Computed values

[r2SCAN] ZrNbFe2P2 (Pmn21): average distance from Nb to its 16 nearest neighbors = 2.889 Å
[PBEsol] tetragonal Bi2Mn2Ba (I4/mmm, no. 139) (remark: not the ground state): average volume per atom = 27.2 Å³/atom
[MS1] rhombohedral Co2VSi3 (R3m, no. 160), Ni_{Co} defect (next to 7 Si and 1 V), 1 in 8: average DOS within approximately ±0.4 eV of the Fermi level = 0.379 states/eV per atom
[HSE06] triclinic Cu5Pt4Ge(0 0 1) slab (P-1, no. 2), 11.5 Å film: calculated energy gap = 0.00 eV
[PBEsol] tetragonal TiZrO4(1 0 0) slab (P-421m, no. 113), 4.7 Å film: ionization energy = 7.72 eV
[HSE06] RbKCaH4 (I4mm), (100) surface, 11.0 Å film: calculated lowest direct band-gap energy E_dir = 4.013 eV
[SevenNet-0 (machine-learned potential)] monoclinic GaTl2Cs3O6 (C2/m, no. 12): θD^el = 179.8 K
[LDA] TiBi2FeO6 (R3), neutral Bi vacancy (site 2 of 2), 30-atom cell: net spin magnetic moment per cell = 15 Bohr magnetons, highest spin magnetic moment among all atomic sites = 4.089 Bohr magnetons